First-principles data

[r2SCAN] half-Heusler ScNiSb in F-43m, #216, neutral Sb monovacancy, 48-atom simulation cell, with respect to the elemental phases: formation enthalpy = 5.34 eV
[PET-OMat-S+D3(BJ) (machine-learned potential)] In4Te2SeS in P3m1, #156, neutral S monovacancy, 32-atom simulation cell, with respect to the elemental phases: formation enthalpy = 2.56 eV
[RPBE] ordered Sc0.75In0.25N in R-3m, #166, neutral Sc monovacancy (site 2 of 2), 32-atom simulation cell, with respect to the elemental phases (remark: doubtful: it includes the strain energy of another functional's geometry): formation enthalpy = 8.85 eV
[PET-OMAD-S (machine-learned potential)] PbGe2SeTe2 in P3m1, #156, neutral Ge on the Pb site, 24-atom simulation cell, with respect to the elemental phases: formation enthalpy = 0.54 eV
[r2SCAN] CoNi3Si8 in Pmmm, #47, neutral Co on the Ni site (site 2 of 2), 24-atom simulation cell, with respect to the elemental phases: formation enthalpy = -0.44 eV
[LDA] NaHS in P2_1/m, #11, neutral Na monovacancy, 36-atom simulation cell, with respect to the elemental phases (remark: doubtful: it includes the strain energy of another functional's geometry): formation enthalpy = 3.37 eV
[r²SCAN+rVV10] Zn3SeTe2 in I-4m2, #119, neutral Te on the Se site, 30-atom simulation cell, with respect to the elemental phases: formation enthalpy = 0.51 eV
[PW91] CuO in P42/mmc, neutral O vacancy, 32-atom cell, Cu-rich (remark: doubtful: it includes the strain energy of another functional's geometry): formation enthalpy = 0.84 eV
[TPSS] In4P2AsSb in Pm, neutral P-on-As antisite, 32-atom cell, from the pure elements (remark: doubtful: it includes the strain energy of another functional's geometry): formation enthalpy = -0.03 eV
[PBEsol] ZnGeN2 in P3m1, neutral Zn-on-Ge antisite, 36-atom cell, from the pure elements: formation enthalpy = 0.40 eV
[MACE-MPA-0 (machine-learned potential)] MoVTe4 in P-6m2, #187, neutral Mo monovacancy, 24-atom simulation cell, with respect to the elemental phases (remark: doubtful: it includes the strain energy of another functional's geometry): formation enthalpy = 2.02 eV
[PBE+D3(BJ)] 2H-WSe2, neutral Cu interstitial, Se-rich limit, 24-atom supercell: formation enthalpy = 2.07 eV
[r2SCAN] YB6 in Pm-3m, #221, neutral native Y interstitial, Y-rich limit, 28-atom supercell (remark: doubtful): formation enthalpy = 5.02 eV
[PBEsol] Ga5AlN3P3 in P3m1, neutral Ga vacancy (site 5 of 5), 48-atom cell, from the pure elements (remark: doubtful): formation enthalpy = 4.18 eV
[PBE] Sc5Ta5Ge6 in Pm, #6, neutral Sc monovacancy (site 4 of 4), 32-atom simulation cell, with respect to the elemental phases: formation enthalpy = 2.62 eV
[PBEsol] ordered Ge0.4Si0.6 in Cm, #8, neutral Ge monovacancy (next to 1 Ge and 3 Si), Si-rich limit, 30-atom supercell: formation enthalpy = 2.39 eV